Computed values

- an O vacancy with added H near the interface of monoclinic HfO2(001) on amorphous SiO2, 0.8 Å into the monoclinic HfO2 from interface 2: hybrid DFT (HSE06) (remark: one site in one model; the passivant doesn't stay bonded at the defect; this method missed its lab check) isotropic hyperfine coupling constant A_iso of the 177Hf nucleus with the most spin density, charge state +2 362.6 MHz
- oxygen vacancy near the a-HfO2/a-Al2O3 interface, 1.9 Å into the amorphous HfO2 from interface 1, at a site bonded to 3 Hf: hybrid DFT (HSE06) (remark: one site in one model; this method missed its lab check) isotropic hyperfine coupling constant A_iso of the 177Hf nucleus with the most spin density, charge state +1 185.9 MHz